First-principles data

We ran r²SCAN on an N vacancy near the interface of Si3N4 on polar Al0.25Ga0.75N surfaces (5.0 Å into the amorphous Si3N4 from interface 1, the metal face, (0001), of Al0.25Ga0.75N against Si3N4, total charge +1, reaction: among the atoms of the N vacancy + H2, a step that breaks Si-N, Si-N and H-H and forms H-Si, N-Si, Si-H, Si-H and Si-N) (remark: one path at one site in one model; a more direct path may be much lower; the top is that of the reactants' approach, before the bond breaks; not checked against measurements) and found that its energy barrier from the initial state to the transition state is 0.53 eV and its reverse reaction barrier is 3.48 eV. When a Si dangling bond (backed by two Si and one Ge, a centre of the Pb family) near the interface of SiO2 on Si0.5Ge0.5(001) with the in-plane lattice parameter of the Si0.5Ge0.5 fixed to that of Si (0.9 Å into the Si0.5Ge0.5 from interface 1, total charge 0, reaction: Si-Cl + H2O → Si-OH + HCl) is calculated with RPBE (remark: one path at one site in one model; not checked against measurements), the energy barrier from the initial state to the transition state is 0.62 eV, the reverse reaction barrier is 0.13 eV and the ΔE = E_final − E_initial is 0.49 eV. We ran HSE on a normal In–O bond near the Al2O3/In0.5Ga0.5As interface on the cation-terminated (001) face (0.5 Å into the amorphous Al2O3 from interface 1, the upper cation-terminated (001) face of In0.5Ga0.5As against Al2O3, total charge 0, reaction: In-O + H2O → In-OH + H-O) (remark: one path at one site in one model; not checked against measurements) and found that its energy barrier from the initial state to the transition state is 0.47 eV. We ran HISS on a regular O atom near the interface of amorphous Al2O3 on SnO(001) (6.1 Å into the amorphous Al2O3 from interface 2, total charge +1, reaction: O-H → H on another O, sought towards the channel's middle) (remark: one path at one site in one model; not checked against measurements) and found that its energy barrier from the initial state to the transition state is 0.22 eV, its reverse reaction barrier is 0.99 eV and its ΔE = E_final − E_initial is -0.77 eV. We ran HSE on an undercoordinated In with one dangling bond, two bonds to As and one to O near the interface of HfO2-capped, In-terminated InAs(001) (0.3 Å into the InAs from interface 1, the upper cation-terminated (001) face of InAs against HfO2, total charge 0, reaction: among the atoms of In• + HF, a step that breaks As-In and F-H and forms As-H) (remark: one path at one site in one model; a more direct path may be much lower; the start was held apart, and is no minimum; the path dips below its start; not checked against measurements) and found that its energy barrier from the initial state to the transition state is 0.49 eV. When a normal Si-O bond in the near-interface region of SiO2 on Si-strained Si0.75Ge0.25(001) (0.8 Å into the amorphous SiO2 from interface 1, total charge 0, reaction: among the atoms of Si-O + HCl, a step that breaks Cl-H and forms Si-Cl and O-H) is calculated with HISS (remark: one path at one site in one model; a more direct path may be much lower; not checked against measurements), the energy barrier from the initial state to the transition state is 1.40 eV and the reverse reaction barrier is 0.10 eV. When a Si dangling bond (backed by three Si, a centre of the Pb family) near the interface of (001) silicon with a SiO2 overlayer (0.9 Å into the Si from interface 1, total charge 0, reaction: Si• + H2 → Si-H + H) is calculated with r²SCAN (remark: one path at one site in one model; the released atom ends up bonded, not free; the same calculation in HSE06 missed its lab check), the energy barrier from the initial state to the transition state is 0.48 eV. When a Si dangling bond (backed by three Si, a model of the Pb1 centre) near the interface of Si4O5N2 on Si(001) (1.0 Å into the Si from interface 2, total charge 0, reaction: Si-F → bare Si + F in a nearby bond) is calculated with HSE (remark: one path at one site in one model; the bonds that change differ from those named; may include a change elsewhere in the stack; not checked against measurements), the energy barrier from the initial state to the transition state is 2.43 eV. When a trivalent silicon defect bonded to two Si atoms and one O atom near the interface of Al-doped HfO2/SiO2 on Si(001) (0.4 Å into the Si from interface 4, the lower (001) face of Si against SiO2, total charge 0, reaction: Si• + H2 → Si-H + H) is calculated with r2SCAN+rVV10 (remark: one path at one site in one model; the released atom ends up bonded, not free; an end point may not be fully relaxed; more than one step, with one saddle converged; the path dips below its start; the reactants have a lower arrangement; the same calculation in HSE06 missed its lab check), the energy barrier from the initial state to the transition state is 0.76 eV. We ran RPBE on the •As(Ga2As) dangling bond near the Al2O3/GaAs(001) interface with As termination (1.6 Å into the GaAs from interface 2, the lower As-terminated (001) face of GaAs against Al2O3, total charge 0, reaction: As• + NH3 → As-NH2 + H) (remark: one path at one site in one model; the released atom ends up bonded, not free; an end point may not be fully relaxed; the bonds that change differ from those named; more than one step, with one saddle converged; the path dips below its start; the reactants have a lower arrangement; not checked against measurements) and found that its energy barrier from the initial state to the transition state is 0.21 eV. We ran r2SCAN+rVV10 on a Si dangling bond (backed by three C) near the interface of SiO2 on the polar faces of 4H-SiC (model 3) (0.6 Å into the 4H-SiC from interface 1, the Si face, (0001), of 4H-SiC against SiO2, total charge 0, reaction: Si• + H2O → Si-OH + H) (remark: one path at one site in one model; the released atom ends up bonded, not free; the top is that of the reactants' approach, before the bond breaks; not checked against measurements) and found that its energy barrier from the initial state to the transition state is 0.16 eV and its reverse reaction barrier is 2.55 eV. When a near-interface Si-O bond in amorphous SiO2/β-Ga2O3(-201) (1.7 Å into the amorphous SiO2 from interface 1, total charge 0, reaction: Si-O + HF → Si-F + H-O) is calculated with HSE (remark: one path at one site in one model; the bonds that change differ from those named; an end point may not be fully relaxed; the top is that of the reactants' approach, before the bond breaks; the reactants have a lower arrangement; not checked against measurements), the energy barrier from the initial state to the transition state is 0.87 eV. We ran RPBE on an O vacancy near the interface of SiO2 on the polar faces of GaN (5.5 Å into the amorphous SiO2 from interface 2, the N face, (000-1), of GaN against SiO2, total charge 0, reaction: Si-Si + H2 → Si-H + H-Si) (remark: one path at one site in one model; may include a change elsewhere in the stack; not checked against measurements) and found that its energy barrier from the initial state to the transition state is 1.72 eV, its reverse reaction barrier is 3.03 eV and its ΔE = E_final − E_initial is -1.30 eV.